DFT results

orthorhombic Cd4OS3(0 1 0) (Pmn2_1)
functional: band alignment (HSE06, as a correction to r²SCAN+rVV10)
lowest carrier injection barrier from InP calculated with the HSE06 hybrid functional: -0.91 eV
hole barrier height Φ_h from InP (HSE06, most stable facet): 1.28 eV
electron injection barrier from InP at the most stable face (HSE06): -0.91 eV

wurtz-stannite Ag2CdGeS4(0 1 0)
functional: band alignment (HSE06, as a correction to r²SCAN+rVV10)
lowest carrier injection barrier from InP calculated with the HSE06 hybrid functional: -0.18 eV
hole barrier height Φ_h from InP (HSE06, most stable facet): 0.55 eV
electron injection barrier from InP at the most stable face (HSE06): -0.18 eV

monoclinic Ca2GdO6Ru(1 1 1) (C2/m)
functional: band alignment (HSE06, as a correction to r²SCAN+rVV10)
remark: about 1.0 eV less on a face of like energy
lowest carrier injection barrier from InP calculated with the HSE06 hybrid functional: 0.43 eV

Sr2FeTaO6 (C2/m), (11-1) surface
functional: band alignment (HSE06, as a correction to r²SCAN+rVV10)
remark: from the mean of two faces 2.4 eV apart; about 0.5 eV more on a face of like energy
lowest carrier injection barrier from InP calculated with the HSE06 hybrid functional: 0.23 eV

orthorhombic Ba2CdS3(0 0 1) (Pnma)
functional: band alignment (HSE06, as a correction to r²SCAN+rVV10)
remark: from the mean of two faces 1.1 eV apart
lowest carrier injection barrier from InP calculated with the HSE06 hybrid functional: -0.24 eV
hole barrier height Φ_h from InP (HSE06, most stable facet): -0.24 eV
electron injection barrier from InP at the most stable face (HSE06): 1.98 eV